Calculated properties

Task: estimate the r²SCAN ΔSCF result for an O atom (neighbours Zn at 1.97 Å (which has 4 O), Zn at 2.02 Å (4 O), In at 2.15 Å (5 O), In at 2.32 Å (5 O)) in amorphous oxide of In and Zn in the atomic ratio 1:1 (defect-free quenched configuration #5) (remark: not checked against measurements; a learned potential made the glass).
Answer: O 1s binding energy relative to the average for oxygen in the defect-free film 0.15 eV

Task: estimate the r²SCAN+rVV10 result for a zero-bias junction of FE Hf0.5Zr0.5O2(001) (Pca2_1) with Ti-terminated TiN(111) on both sides (8 cation planes thick, ordered alloy, rock-salt TiN strained to fit the film, single domain, polarization counted from cubic fluorite, with Si in place of all the outermost cations at its top interface, polarized away from the top interface, planes counted from the interface that the polarization points away from) (remark: not checked against measurements; an interface reacted; the film became distorted at an interface).
Answer: polar cation–anion off-centring along the film normal in cation layer 2 0.17 Å, polar cation–anion off-centring along the film normal in cation layer 3 0.22 Å, polar cation–anion off-centring along the film normal in cation layer 4 0.24 Å, polar cation–anion off-centring along the film normal in cation layer 5 0.24 Å, polar cation–anion off-centring along the film normal in cation layer 6 0.24 Å and polar cation–anion off-centring along the film normal in cation layer 7 0.16 Å

Task: estimate the ωB97M-V/C-PCM//B3LYP-D4 result for acidic Si–O hydrolysis (cluster: Si(OSiH3)(OH)2-OH, model for: SiO2, etchant: aq. H3O⁺) (plus 3 explicit H2O, etchant conc. 1 M, proceeding associatively) (remark: this method missed its lab check; probably too high, as the hydronium must stay beside the bond).
Answer: ΔG‡(25 °C, largest rise from reactants or any earlier minimum) 74.1 kJ/mol and log10 of the Eyring rate constant per bond (s⁻¹) at 25 °C and 1 M etchant -0.2

Q: What does RPBE give for C at the Σ3 (111)[1-10] symmetric tilt grain boundary in bcc Ta (one solute atom per 0.76 nm²) (remark: the same calculation in r2SCAN missed its lab check)?
A: The segregation energy at the most stable site, relative to an interstitial site in bulk Ta (negative = favorable segregation) is -0.77 eV.

Q: What does PBEsol + non-self-consistent spin-orbit coupling on rescaled r²SCAN geometries give for a free-standing 0.63 nm diameter [100] nanowire of Ru2Al3 in I4/mmm (7 atoms per repeat, as Al4Ru3, 300 K, current along the wire) (remark: not checked against measurements; its moments gain little, and may vanish with more k-points; run without spin, though it may be magnetic)?
A: The conductance in the ballistic limit is 3.66 G₀, the ballistic conductance per unit cross-sectional area is 0.924 ×10¹⁵ S/m², the per-area ballistic conductance ratio (G/A)/(G/A)_bulk is 1.88 and the σ/σ_bulk in the constant relaxation time approximation with τ = τ_bulk is 0.917.

Q: What does PBEsol (partly with r²SCAN force constants) + T-matrix give for substitutional Hf on the Mg site in B1 magnesia (q = +1, 1 unpaired spin) (remark: not checked against measurements; the defect's scattering is probably a little low; a charged defect's resonance can depend on the cell's size; leaves out scattering by the defect's spin or reorientation; the force constants are rough; sensitive to a small gap between the defect's levels)?
A: The lowest-lying phonon scattering resonance frequency, phase-shift derived, sharp or broad is 3.6 THz.

Q: What does r²SCAN+rVV10 give for a wurtzite-phase Al0.67Sc0.33N(0001) layer between two tungsten (110) contacts held at the same potential (8 cation planes thick, ordered alloy with zigzag chains of the rarer cation, bcc W strained to fit the film, abrupt single-domain model, with 2/3 N added for each outermost cation at its top interface, polarized toward the top interface) (remark: the same calculation in HSE06 missed its lab check)?
A: The n-type Schottky barrier with polarisation pointing away from the interface is 0.93 eV, the electron barrier Φ_e at the interface with positive bound polarization charge is 2.03 eV, the φ_Bp at the interface where P points from the electrode into the film is 2.43 eV and the hole injection barrier at the electrode to which the polarization points is 1.33 eV.

Task: estimate the DFT-r2SCAN result for an In atom (bonded to 6 O; 3.51 Å from the defect) at an O vacancy holding one H (charge +1; as H on metal; the missing O was bonded to 1 In, 1 Ga and 2 Zn; nearest metals Ga at 1.9 Å, Zn at 2.3 Å, In at 2.5 Å, Zn at 2.6 Å and Ga at 3.2 Å) in amorphous In-Ga-Zn oxide (In:Ga:Zn = 3:2:1) (remark: not checked against measurements; a learned potential made the glass; includes a lasting rearrangement of the glass; without the cell's charged background, about 0.2 eV higher per unit of positive charge; with the core hole its sign may differ).
Answer: initial-state contribution to the In 1s binding energy shift from the average over In atoms in the defect-free film 0.01 eV and change in the atom's initial-state In 1s binding energy on introducing the defect 0.02 eV

Q: What does r²SCAN+rVV10 on rev-vdW-DF2 geometries give for an ordered monolayer of the silanetriol C11H27NO3Si (O-H* + R-Si(OH)3 → O-Si(OH)2R* + H2O, R = 11-aminoundecyl) on hydroxylated α-Al2O3(0001), with 15.3 bridging OH per nm² (5.11 molecules per nm², 1 per cell) (remark: this kind of calculation missed its lab check; such changes were mostly too negative; the silanes aren't cross-linked)?
A: The vacuum level shift ΔE_vac on coating, excluding band bending is 0.80 eV.

Q: What does optB88-vdW//rev-vdW-DF2 give for SiCl adsorbed on the O-precovered (10.2 nm⁻²), Co/Si-terminated CoSi(100) surface (slab area 1.17 × 10⁻¹⁴ cm² per cell) (remark: the same calculation in rev-vdW-DF2 missed its lab check on clean surfaces; the surface itself rearranges; the layer rearranges into a lower form than its reference; an adsorbed state may be short-lived; may include a further rebuilding of the surface)?
A: The change in adsorption energy relative to the clean surface (positive = weaker binding) is -0.16 eV.

Task: estimate the DFT-r2SCAN result for gallium on the silicon site near the interface of SiO2 on polar-face Al0.25Ga0.75N (amorphous SiO2 on Al0.25Ga0.75N(000-1) (N face), interface no. 2, 5.8 Å from the interface into the SiO2, site with 4 O nearest neighbours) (remark: one site in one model; includes a wider rearrangement of the stack; involves a charge at which the stack's own anions bond to each other; the same calculation in HSE06 missed its lab check).
Answer: +1/-1 CTL relative to the Al0.25Ga0.75N VBM 0.12 eV

Task: estimate the DFT-HSE06 result for an O vacancy near the interface of Al2SiO5 on GaN(0001) (1.5 Å into the amorphous Al2SiO5 from interface 2, the N face, (000-1), of GaN against Al2SiO5, at a site bonded to 2 Al + 1 Si, Fermi level at the VBM of GaN, against O2 molecules) (remark: one site in one model; the defect moves or rebonds away from this site; its rebonding leaves an atom further out short of a bond; a lower structure may be missing; not checked against measurements).
Answer: defect formation energy in charge state +2 -0.86 eV

Q: What does DFT-r2SCAN give for a Ga atom (bonded to 4 O; 3.22 Å from the defect) at an O vacancy holding two H (charge 0; as two H on metals; the missing O was bonded to 3 Ga; nearest metals Ga at 1.8 Å, Ga at 2.1 Å, Ga at 2.2 Å, Zn at 3.4 Å and Ga at 3.5 Å) in amorphous oxide of Ga and Zn in the atomic ratio 2:1 (remark: such values missed their lab check; a learned potential made the glass)?
A: The ⁷¹Ga quadrupole coupling C_Q (eQV_zz/h) is -12.4 MHz and the η (EFG) is 0.26.

Q: What does optB88-vdW//rev-vdW-DF2 give for RhCl3 adsorbed on Al/Rh-terminated RhAl(110) precovered with 5.9 Cl per nm² (1.01 nm² cell) (remark: the same calculation in rev-vdW-DF2 missed its lab check on clean surfaces; an adsorbed state may be short-lived)?
A: The E_ads (negative if bound) is -3.17 eV.

Q: What does DFT-HSE06 give for interstitial O in the HfSiO4/Si(001) interface region (lower Si(001)/HfSiO4 interface 2, 0.5 Å into the Si, charge +2 bonded to 3 Si, charge -2 bonded to 2 Si) (remark: one site in one model; its rebonding leaves an atom further out short of a bond)?
A: The net spin moment of the cell at charge -2 is 0.00 μB, the O–Si bond length, the shortest bond of the O atom, in charge state -2 is 1.694 Å and the Q(O) from IAO analysis, charge state -2 is -0.96 e.

Q: What does LAK on r²SCAN geometries give for an In atom (neighbours O at 2.09, 2.10, 2.11 and 2.25 Å; nearest metal Ga at 3.24 Å; 2.02 Å from the defect) with the most spin in its sphere at an O vacancy with one H 3.0 Å away (charge 0; as H on metal; the missing O was bonded to 2 In, 1 Ga and 1 Zn; the metals nearest to the vacant site are In at 1.9 Å, In at 2.0 Å, In at 2.6 Å, In at 2.9 Å and In at 3.4 Å) in non-crystalline In–Ga–Zn oxide with [In]:[Ga]:[Zn] = 2:3:1 (remark: a learned potential made the glass; the structure isn't a minimum in HSE06; this form is never the stable one in HSE06)?
A: The atomic s spin population ρ_s in the PAW sphere is 0.063 electrons, the p-electron spin moment of the atom within its PAW sphere is 0.039 electrons and the local d spin magnetization in the PAW sphere is 0.013 electrons.